Calculated properties

compound  symmetry  functional  volume [A^3/atom]
AlZnV4C2  P-6m2, no. 187  CHGNet 0.3.0 (machine-learned potential)  12.1
GaYBr6  Fm-3m, no. 225  LAK  38.0
AuK4I2Cl  P2/m, no. 10  PET-OMAD-S (machine-learned potential)  38.1
SnInAg  F-43m, no. 216  LAK  27.1